Calculated properties

Q: What does DFT-HSE06 give for an As dangling bond (backed by one Al, one Ga and one In) with added NH2 near the interface of Al2O3 on As-terminated In0.5Ga0.5As(001) (1.1 Å inside the In0.5Ga0.5As from interface 1, where its top As-terminated (001) surface meets Al2O3) (remark: one site in one model; shallow levels aren't counted; a lower structure may be missing; the passivant also bonds to other atoms)?
A: The q (E_VBM ≤ EF ≤ E_CBM, In0.5Ga0.5As) is 0.00 e.